scandium-doped tetragonal Hf0.5Zr0.5O2 (space group P42/nmc) with Sc on 6.25% of its cation sites and compensating vacancies on 1.56% of its O sites, ε_xx = ε_yy = -1% referred to the polar phase's (111) plane, this phase's own lowest-energy orientation, one SQS realization, Hf15Zr15Sc2O63
functional: r2SCAN+rVV10
CN_eff(Sc): 6.1
mean bond length around Sc: 2.134 Å
CN_eff(Hf): 6.6
mean bond length around Hf: 2.131 Å
CN_eff(Zr): 6.7
mean bond length around Zr: 2.153 Å